Computed values

Task: estimate the transition-state theory on optB88-vdW//r2SCAN+rVV10 (no better than guessing on published processes) result for the initial uptake of tricarbonyl(trimethylenemethane)ruthenium after the inhibitor trimethoxy(propyl)silane (100 Pa; a layer with a one-molecule gap in each cell wherever it stays) on bare Ru(0001) versus amorphous SiO2 with 4.1 OH per nm² (precursor at 10 Pa) (remark: r2SCAN+rVV10 missed its lab check on sticking probabilities; first steps on ideal surfaces, not a film's selectivity; one patch of a glass that a learned potential made; the reference surface relaxed to a lower form; the slab has a lower form; this approach missed its lab check on selectivity; uptake on Ru(0001) may be too high).
Answer: log10 of the uptake rate on Ru(0001) over that on SiO2 (150 °C) 4.6